[r2SCAN meta-GGA] YHfRh₂(110) surface (P4/mmm), YHfRh₂-terminated, with YHfRh₂ beneath: work function = 3.68 eV